Simulation summary

With DFT-r2SCAN, we obtain for a Sb_Te center in Cd3HgSe2Te2 (#38) (1 of 8 replaced) an energy of substitution of 1.58 eV.
Calculations on a Ti_Ga center in wurtzite GaN (#186) (1 of 24 replaced) with r²SCAN+D3(BJ)-ATM (remark: doubtful: the run may have ended in a false, metastable or unconverged electronic or spin state) yield an energy of substitution of -0.41 eV.
With DFT-HSE06, we obtain for a Sb_Si center in wurtz-stannite MgCu2SiSe4 (1 of 4 replaced) an energy of substitution of 1.93 eV.
Calculations on a Si_Ge center (site 4 of 4) in Gd2Ge2O7 (#1) (1 of 8 replaced) with MACE-MPA-0 (machine-learned potential) yield an energy of substitution of -3.40 eV.
Calculations on Pb substituting for Tl (site 1 of 2) in RbTl2InBr4 (P2/m) (1 in 8) with WC (remark: doubtful: it includes the strain energy of another functional's geometry) yield an energy of substitution of 1.40 eV.
With DFT-r2SCAN, we obtain for a Sn_Ga center in In3GaBi4 (#215) (1 of 4 replaced) an energy of substitution of -0.02 eV.
With BEEF-vdW, we obtain for a Fe_Co center (next to 5 Co, 2 Nb and 6 Ti) in Ti5NbCo6 (#12) (1 of 12 replaced) (remark: doubtful: it includes the strain energy of another functional's geometry) an energy of substitution of 0.21 eV.
Calculations on Se substituting for I (site 2 of 4) in MoI3 (Pmmn) (1 in 24) with DFT-HSE06 (remark: doubtful: it includes the strain energy of another functional's geometry) yield an energy of substitution of 0.68 eV.
Calculations on F substituting for O (site 2 of 4) in FeNbO4 (C2/m) (1 in 24) with r²SCAN+rVV10 (remark: not the ground state; doubtful: it includes the strain energy of another functional's geometry) yield an energy of substitution of -0.81 eV.
With DFT-PBEsol, we obtain for O substituting for C in tetragonal YC2 (I4/mmm) (1 in 16) an energy of substitution of -2.48 eV.
With MACE-MPA-0 (machine-learned potential), we obtain for a Hf_Ta center in TaRhCo4 (#216) (1 of 4 replaced) an energy of substitution of -0.58 eV.
Calculations on a Ga_Zn center (site 1 of 3) in Ba2PdZn4Ge3 (#21) (1 of 12 replaced) with DFT (LDA) (remark: doubtful: it includes the strain energy of another functional's geometry) yield an energy of substitution of -0.21 eV.
With SevenNet-l3i5 (machine-learned potential), we obtain for Ta substituting for Au (next to 10 Au and 2 Sn) in Au5Sn (R32) (1 in 20) (remark: doubtful: it relaxed to a cell whose proportions differ from the given one's by over 8%) an energy of substitution of 0.49 eV.
Calculations on a W_Ti center in ScTiIrCo (#216) (1 of 8 replaced) with SevenNet-l3i5 (machine-learned potential) yield an energy of substitution of 1.63 eV.
Calculations on a Zn_Ga center in Ga2Al2AsSb3 (#115) (1 of 8 replaced) with DFT-r2SCAN yield an energy of substitution of 0.55 eV.
Calculations on Si substituting for Al in In3GaAl2Sb6 (P2) (1 in 4) with DFT-r2SCAN (remark: doubtful) yield an energy of substitution of 1.65 eV.
With DFT-HSE06, we obtain for Cu substituting for Pd (next to 6 Au and 6 Pd) in Pd5Au6 (C2/m) (1 in 15) an energy of substitution of -0.24 eV.
With MACE-MPA-0 (machine-learned potential), we obtain for a Bi_As center in YZrAs (#129) (1 of 8 replaced) an energy of substitution of 1.58 eV.
Calculations on a Li_Si center in Zr2Si (#140) (1 of 8 replaced) with BEEF-vdW yield an energy of substitution of 3.30 eV.
Calculations on Br substituting for Cu in CuBC4N4 (P-43m) (1 in 4) with DFT-HSE06 yield an energy of substitution of 3.16 eV.
Calculations on a Br_Se center in Hg3ZnS2Se2 (#25) (1 of 8 replaced) with MACE-MPA-0 (machine-learned potential) yield an energy of substitution of -0.34 eV.
Calculations on Bi substituting for Te (site 3 of 4) in Cd3SeTe2 (Cm) (1 in 12) with PET-MAD-S 1.6 (machine-learned potential) yield an energy of substitution of 1.81 eV.
With optB88-vdW, we obtain for a S_I center in Cu2HgI4 (#111) (1 of 16 replaced) (remark: doubtful: it includes the strain energy of another functional's geometry) an energy of substitution of 0.58 eV.
Calculations on a Sb_Nb center (site 1 of 2) in Ti3Nb2VN6 (#25) (1 of 8 replaced) with PET-OMat-S (machine-learned potential) yield an energy of substitution of 5.40 eV.
Calculations on a Cd_Co center in CsCl-type CoSi (1 of 16 replaced) with PET-OMat-S (machine-learned potential) yield an energy of substitution of 4.58 eV.
With DFT-r2SCAN, we obtain for a Ti_Ni center in NiAl2O4 (#141) (1 of 4 replaced) (remark: doubtful: it includes the strain energy of another functional's geometry) an energy of substitution of -4.45 eV.
Calculations on a Hf_Zr center (site 2 of 3) in Zr2S3 (#148) (1 of 16 replaced) with AM05 (remark: doubtful: it includes the strain energy of another functional's geometry) yield an energy of substitution of 0.20 eV.
With DFT-HSE06, we obtain for a Ga_N center in CN (#58) (1 of 24 replaced) an energy of substitution of 6.30 eV.
With r²SCAN+rVV10, we obtain for Ga substituting for Cu in stannite Cu2ZnGeSe4 (I-42m) (1 in 8) an energy of substitution of 0.81 eV.
With DFT-r2SCAN, we obtain for a Ta_Mo center (site 3 of 3) in Nb6Mo5Ge (#12) (1 of 10 replaced) an energy of substitution of 0.26 eV.
With DFT-HSE06, we obtain for a Zr_La center (18-fold site) in LaCo4B (#191) (1 of 6 replaced) (remark: doubtful) an energy of substitution of -2.19 eV.
Calculations on a Mn_Cu center in CuAl2O4 (#141) (1 of 4 replaced) with rev-vdW-DF2 (remark: doubtful: it includes the strain energy of another functional's geometry) yield an energy of substitution of -2.25 eV.